Calculated properties

DFT (PBEsol) run on CoCeGe3 (I4mm), uniaxially strained by +0.5% along [100] finished: electronic DOS in a window of about ±0.2 eV centered on the Fermi energy = 1.286 states/eV per atom, E(ε) − E(0) = 0.215 meV/atom, uniaxial stress σ (positive in tension) = 0.804 GPa
DFT (PBEsol) run on InLaGe (P3m1) finished: formation enthalpy = -0.64 eV per atom
DFT (PBEsol) run on NiHfY (P4/nmm) finished: electronic DOS in a window of about ±0.2 eV centered on the Fermi energy = 0.944 states/eV per atom, isotropic shear modulus μ (Hill approximation) = 36.97 GPa, E_Hill = 97.96 GPa, elastic stiffness coefficient c11 = 148.1 GPa, elastic stiffness coefficient c12 = 58.24 GPa, elastic stiffness coefficient c13 = 69.07 GPa
r2SCAN+SOC run on Au2ZnGeS4 (I-42m) finished: formation enthalpy = -0.29 eV per atom
WC run on TiBaP2S8 (P-3), +3% (0001) biaxial strain finished: calculated smallest direct gap = 0.950 eV
HISS run on Ni6VTa (Cmmm) finished: calculated E_gap = 0.00 eV
HSE06 hybrid DFT run on TlAg2PO4 (I-42m), with the lattice vectors of Na2TlPO4 finished: calculated smallest direct gap = 3.419 eV
rMGGAC run on AcCsTeSe (R3m) finished: calculated smallest direct gap = 3.010 eV
r2SCAN meta-GGA run on Lu2OSeF2 (R-3m), -2% biaxial strain in the (11-20) plane finished: c-axis lattice parameter = 40.92 Å, ρ = 9.281 g/cc, average nearest-neighbour interatomic distance = 2.300 Å, smallest first-neighbour distance of fluorine = 2.195 Å, longest F bond length in the first coordination shell = 2.499 Å, (11-20) out-of-plane strain = 1.672 %
r2SCAN meta-GGA run on stannite-type CdCu2SiTe4, +1% (110) biaxial strain finished: lattice parameter a = 6.155 Å, c-axis lattice parameter = 11.98 Å, ρ = 5.696 g/cc, average nearest-neighbour interatomic distance = 2.603 Å, smallest first-neighbour distance of copper = 2.583 Å, longest Cu bond length in the first coordination shell = 2.590 Å; vs expt.: unstrained CdCu2SiTe4 (tetragonal, I-42m): a = 6.11 Å, density = 5.8811 g/cm³ (calculated from X-ray cell)
r2SCAN meta-GGA run on ordered Sn0.4Si0.1Ge0.5 (Imm2), biaxially strained by -3% in the (010) plane, cell otherwise fixed finished: electronic DOS in a window of about ±0.2 eV centered on the Fermi energy = 0.055 states/eV per atom, E(ε) − E(0) = 22.95 meV/atom, average in-plane stress (σxx + σyy)/2 (tensile > 0) = -4.786 GPa
r2SCAN+rVV10 run on Rb3BAs2 (C2/c), at 3 GPa finished: calculated E_gap = 1.94 eV